{"formula": "SrHgZn2F8", "sg": "I-4, tetragonal", "xc": "r²SCAN", "theoretical E_gap [eV]": 3.6}